First-principles data

Q: What does optB88-vdW//rev-vdW-DF2 give for an adlayer of IrCp on Si-terminated IrSi(011) (axes b < a < c) (surface cell area 1.57 nm²) (remark: not checked against measurements; a forced packing, past saturation)?
A: The average formation energy per adsorbed species at 5.1 per square nanometre, referred to solid iridium and the gases CH4 and H2 is 5.99 eV.

Task: estimate the optB88-vdW//rev-vdW-DF2 result for (CH3)3CN-covered Si-terminated Mo3Si(110) (surface cell area 2.03 nm²) (remark: not checked against measurements; the surface itself rearranges; a forced packing, past saturation; may be far too high, as forms that rebuild the surface were set aside).
Answer: adlayer formation energy per adsorbate at 4.9 nm⁻², from CH4(g), NH3(g) and H2(g) 3.25 eV

Q: What does RPBE//rev-vdW-DF2 give for an adlayer of atomic N on Mo(111) (1.2 nm² cell) (remark: the surface itself rearranges)?
A: The average formation energy per adsorbate with respect to N2 gas, 8.3 adsorbates/nm² is -1.04 eV, the average formation energy per adsorbate with respect to N2 gas, 11.6 adsorbates/nm² is -0.84 eV, the average formation energy per adsorbate with respect to N2 gas, 14.1 adsorbates/nm² is -0.70 eV, the average formation energy per adsorbate with respect to N2 gas, 17.5 adsorbates/nm² is -0.49 eV, the average formation energy per adsorbate with respect to N2 gas, 19.1 adsorbates/nm² is -0.40 eV and the average formation energy per adsorbate with respect to N2 gas, 20.0 adsorbates/nm² is -0.34 eV.

Q: What does RPBE//rev-vdW-DF2 give for CH3O adlayer/C49-TiSi2(021) (Si-terminated, a < c < b) (surface cell area 1.36 nm²) (remark: not checked against measurements; the surface itself rearranges; at best metastable in rev-vdW-DF2)?
A: The adlayer formation energy per adsorbate at 11.8 nm⁻², from CH4(g), H2O(g) and H2(g) is 1.40 eV.

Task: estimate the rev-vdW-DF2 result for NH-covered Si-terminated NiSi2(111) (surface cell area 1.15 nm²) (remark: not checked against measurements).
Answer: average formation energy per adsorbate at a coverage of 0.9 nm⁻², relative to gas-phase NH3 and H2 0.39 eV

Q: What does r2SCAN+rVV10//rev-vdW-DF2 give for P-adsorbed δ-Ni2Si(100) (Ni termination, axis order b < a < c) (surface cell area 1.05 nm²) (remark: not checked against measurements; the surface itself rearranges)?
A: The average formation energy per adsorbate at a coverage of 11.5 nm⁻², relative to gas-phase PH3 and H2 is -0.76 eV.

Task: estimate the RPBE//rev-vdW-DF2 result for N(CH3)2(ads) on CoSi(100), mixed Co–Si termination (surface cell area 1.17 nm²) (remark: not checked against measurements).
Answer: adlayer formation energy per adsorbate at 6.0 nm⁻², from CH4(g), NH3(g) and H2(g) 3.19 eV

Q: What does r2SCAN+rVV10//rev-vdW-DF2 give for the (CH3)3CN* adlayer on hexagonal MoSi2(10-11) (Si termination) (surface cell area 1.78 nm²) (remark: not checked against measurements)?
A: The adlayer formation energy per adsorbate at 0.6 nm⁻², from CH4(g), NH3(g) and H2(g) is 2.04 eV, the adlayer formation energy per adsorbate at 1.1 nm⁻², from CH4(g), NH3(g) and H2(g) is 2.04 eV, the adlayer formation energy per adsorbate at 1.7 nm⁻², from CH4(g), NH3(g) and H2(g) is 2.02 eV, the adlayer formation energy per adsorbate at 2.2 nm⁻², from CH4(g), NH3(g) and H2(g) is 2.02 eV, the adlayer formation energy per adsorbate at 2.8 nm⁻², from CH4(g), NH3(g) and H2(g) is 2.13 eV and the adlayer formation energy per adsorbate at 3.4 nm⁻², from CH4(g), NH3(g) and H2(g) is 2.33 eV.

Q: What does RPBE//rev-vdW-DF2 give for an adlayer of CH3CH(CH2)CH3 on Al/Ni-terminated NiAl(110) (0.94 nm² cell) (remark: not checked against measurements; the surface itself rearranges; at best metastable in rev-vdW-DF2; a forced packing, past saturation)?
A: The average formation energy per adsorbate at a coverage of 7.5 nm⁻², relative to gas-phase CH4 and H2 is 6.66 eV.

Q: What does rev-vdW-DF2 give for Cl/ε-TaN(10-11) (atomic adlayer, N-terminated substrate) (surface cell area 1.12 nm²) (remark: not checked against measurements)?
A: The average formation energy per adsorbate with respect to Cl2 gas, 0.9 adsorbates/nm² is -3.35 eV, the average formation energy per adsorbate with respect to Cl2 gas, 3.6 adsorbates/nm² is -3.35 eV, the average formation energy per adsorbate with respect to Cl2 gas, 5.4 adsorbates/nm² is -3.00 eV, the average formation energy per adsorbate with respect to Cl2 gas, 7.1 adsorbates/nm² is -2.80 eV, the average formation energy per adsorbate with respect to Cl2 gas, 8.0 adsorbates/nm² is -2.62 eV and the average formation energy per adsorbate with respect to Cl2 gas, 8.9 adsorbates/nm² is -2.48 eV.

Q: What does r2SCAN+rVV10//rev-vdW-DF2 give for an adlayer of EtCp on Ni(111) (surface cell area 1.32 nm²) (remark: not checked against measurements; its magnetic state may differ from rev-vdW-DF2's)?
A: The average formation energy per adsorbate at a coverage of 1.5 nm⁻², relative to gas-phase CH4 and H2 is 6.00 eV, the average formation energy per adsorbate at a coverage of 2.3 nm⁻², relative to gas-phase CH4 and H2 is 6.06 eV and the average formation energy per adsorbate at a coverage of 3.0 nm⁻², relative to gas-phase CH4 and H2 is 6.25 eV.

Task: estimate the RPBE//rev-vdW-DF2 result for adsorbed layer of I atoms on Al-terminated Ni2Al3(10-11) (surface cell area 1.21 nm²) (remark: not checked against measurements).
Answer: average formation energy per adsorbate with respect to I2 gas, 5.8 adsorbates/nm² -1.48 eV, average formation energy per adsorbate with respect to I2 gas, 6.6 adsorbates/nm² -1.30 eV and average formation energy per adsorbate with respect to I2 gas, 7.4 adsorbates/nm² -1.19 eV

Q: What does rev-vdW-DF2 give for layer of Br adatoms on the Si-terminated (112) surface of tetragonal WSi2 (surface cell area 1.24 nm²) (remark: not checked against measurements)?
A: The average formation energy per adsorbate with respect to Br2 gas, 0.8 adsorbates/nm² is -2.04 eV, the average formation energy per adsorbate with respect to Br2 gas, 3.2 adsorbates/nm² is -1.99 eV and the average formation energy per adsorbate with respect to Br2 gas, 4.8 adsorbates/nm² is -1.95 eV.

Q: What does optB88-vdW//rev-vdW-DF2 give for an adlayer of dmap on Ni/Si-terminated NiSi(111) (1.16 nm² cell, dmap: 1-dimethylamino-2-propoxide) (remark: not checked against measurements)?
A: The mean energy of formation per adspecies at a surface density of 0.9 nm⁻², relative to CH4, H2O, NH3 and H2 gases is 2.22 eV, the mean energy of formation per adspecies at a surface density of 1.7 nm⁻², relative to CH4, H2O, NH3 and H2 gases is 2.32 eV, the mean energy of formation per adspecies at a surface density of 2.6 nm⁻², relative to CH4, H2O, NH3 and H2 gases is 2.49 eV, the mean energy of formation per adspecies at a surface density of 3.5 nm⁻², relative to CH4, H2O, NH3 and H2 gases is 2.78 eV and the mean energy of formation per adspecies at a surface density of 4.3 nm⁻², relative to CH4, H2O, NH3 and H2 gases is 3.18 eV.

Q: What does r2SCAN+rVV10//rev-vdW-DF2 give for a C5H5 adsorbate layer on IrAl(110) terminated by both Al and Ir (surface cell area 1.79 nm²) (remark: not checked against measurements)?
A: The average formation energy per adsorbate at a coverage of 0.6 nm⁻², relative to gas-phase CH4 and H2 is 5.29 eV, the average formation energy per adsorbate at a coverage of 1.1 nm⁻², relative to gas-phase CH4 and H2 is 5.27 eV, the average formation energy per adsorbate at a coverage of 1.7 nm⁻², relative to gas-phase CH4 and H2 is 5.29 eV, the average formation energy per adsorbate at a coverage of 2.2 nm⁻², relative to gas-phase CH4 and H2 is 5.32 eV, the average formation energy per adsorbate at a coverage of 2.8 nm⁻², relative to gas-phase CH4 and H2 is 5.41 eV and the average formation energy per adsorbate at a coverage of 3.9 nm⁻², relative to gas-phase CH4 and H2 is 5.66 eV.

Task: estimate the optB88-vdW//rev-vdW-DF2 result for C adlayer on the Ru(10-15) surface (surface cell area 1.35 nm²) (remark: the surface itself rearranges).
Answer: average formation energy per adsorbate at a coverage of 8.9 nm⁻², relative to gas-phase CH4 and H2 1.39 eV, average formation energy per adsorbate at a coverage of 12.6 nm⁻², relative to gas-phase CH4 and H2 1.54 eV and average formation energy per adsorbate at a coverage of 13.3 nm⁻², relative to gas-phase CH4 and H2 1.65 eV